DFT results

We ran r²SCAN on Ca3 Sr8 (C2/m, No. 12) and found that its bulk resistivity times mean free path along the axis where the product is largest is 29.8 ×10⁻¹⁶ Ω m² and its spin polarization of the current is 10 %.